{"compound": "monoclinic Sn5Ge5Si2", "space_group": "Pm, #6", "system": "Bi atom occupying a Ge lattice site (Bi_Ge) (next to 1 Ge and 3 Sn), 1 of 10 replaced", "method": "HSE06", "DOS within ~0.4 eV of EF [states/eV per atom]": 0.150}
{"compound": "Ga2S2Te", "system": "As atom occupying a Te lattice site (As_Te) in a sheet, 1 of 12 replaced", "method": "rev-vdW-DF2", "DOS within ~0.4 eV of EF [states/eV per atom]": 0.233}